Simulation summary

r2SCAN+rVV10 run on Os2Te3Se (space group P21) finished: net magnetization = 0.00 μ_B/atom
DFT-HSE06 run on Cu2Ga2SeS3 (space group C2) finished: ΔH_f = -0.70 eV atom⁻¹
DFT-PBEsol run on TaNb2O6 (space group P42/mnm) finished: volume = 11.7 Å3/atom
DFT-r2SCAN run on (100)-oriented BaSrIrTaO6 surface (space group No. 216) (remark: may be polar) finished: surface formation energy = 1.39 J/m²
r2SCAN+rVV10 run on Ti5Fe2Ru8Sn2Si3 (space group No. 166) finished: ΔH_f = -0.73 eV atom⁻¹
r2SCAN+rVV10 run on CuGa3Te5 (space group No. 198) finished: modulus of elasticity in shear = 20 GPa, elastic modulus (E) = 49 GPa
DFT-HSE06 run on Tl2TiO5 (space group C2/m) finished: calculated smallest direct gap = 1.88 eV, bandgap calculated with spin–orbit coupling (SOC) = 1.83 eV, mass per unit volume = 8.73 g/cc, E_compound − E_competing phases = 10 meV/atom
DFT-r2SCAN run on SiO2 (space group No. 191) finished: calculated energy band gap = 5.99 eV [measured: SiO2 (quartz, P3121): band gap = 9.0 eV (approximate)]